Computed values

Within r2SCAN+rVV10, the reaction PH3(g) + Cl* → PH2* + HCl(g) (exchange with a surface group; the molecule's H atom bonds to the surface group's Cl atom, and the rest of the molecule stays on the surface) at a surface Ga atom on GaP(110), otherwise clean (a neighbouring P bears H, 1.25 nm² cell) (remark: the saddle may be that of another motion; charges from the smooth valence density) is found to have a Bader charge of the reacting Ga atom at the transition state of 0.88 e, a Bader charge of the reacting Cl atom at the transition state of -0.34 e, a Bader charge of the reacting P atom at the transition state of 0.56 e and a Bader charge of the reacting H atom at the transition state of 0.35 e.